Computed values

Calculations on the intermediate formed during Sn–O scission of the SnO model cluster Sn(OH)-OSnOH by aqueous HF (3 further explicit waters, etchant at 1 mol/L, a path on which the metal first binds the new group; at this point: with the bond whole and a new group other than water on the metal) with ωB97M-V/SMD//B3LYP-D4 yield a Sn-O Wiberg bond order (bond to the leaving group) of 0.45, an intrinsic atomic orbital charge on the central Sn of 1.14 e, an intrinsic atomic orbital charge on the leaving O of -0.86 e and a Sn-F Wiberg bond order (new bond) of 0.45.
With ωB97M-V/SMD//B3LYP-D4, we obtain for the second intermediate in the aqueous cleavage of the Sn-O bond of SnF3-OSi(OH)3 (a cluster model of a silicate of Sn) by HF (3 further explicit waters, etchant at 1 mol/L, a path on which the metal first binds the new group; at this point: with the bond whole and a new group other than water on the metal) a Sn-O Wiberg bond order (bond to the leaving group) of 0.39, an intrinsic atomic orbital charge on the central Sn of 2.14 e and an intrinsic atomic orbital charge on the leaving O of -0.91 e.
With ωB97M-V/SMD//B3LYP-D4, we obtain for the second transition state in the aqueous cleavage of the Sn-O bond of Sn(OH)3-OSn(OH)3 (a cluster model of SnO2) by NH2OH (by its O) (3 further explicit waters, etchant at 1 mol/L, a path on which the metal first binds the new group; at this point: Sn-O breaks) a Sn-O Wiberg bond order (bond to the leaving group) of 0.03, an intrinsic atomic orbital charge on the central Sn of 1.96 e and an intrinsic atomic orbital charge on the leaving O of -0.89 e.
With ωB97M-V/SMD//B3LYP-D4, we obtain for the OH⁻ cleavage TS of the Sn-O bond of the SnO$_2$ cluster model Sn(OH)$_3$-OSn(OH)$_3$ in aqueous solution (3 further explicit waters, etchant at 1 mol/L, hydrolysis; at this point: Sn-O breaks) a Sn-O Wiberg bond order (bond to the leaving group) of 0.04.
With ωB97M-V/SMD//B3LYP-D4, we obtain for the intermediate in the aqueous cleavage of the Sn-O bond of Sn(OH)2F-OSn(OH)3 (a cluster model of SnO2) by HCl (3 further explicit waters, etchant at 1 mol/L, its parts already together, a path on which the metal first binds the new group; at this point: with the bond whole and a new group other than water on the metal) a Sn-O Wiberg bond order (bond to the leaving group) of 0.39, an intrinsic atomic orbital charge on the central Sn of 1.88 e, an intrinsic atomic orbital charge on the leaving O of -0.86 e and a Sn-Cl Wiberg bond order (new bond) of 0.65.